HSE06+BSE run on AlN (aluminium nitride) in R3m, no. 160, uniaxially strained by +0.8% along [0001] finished: refractive index at λ = 589 nm from the Bethe–Salpeter equation = 2.173 [expt.: unstrained AlN (P63mc): refractive index = 2.2]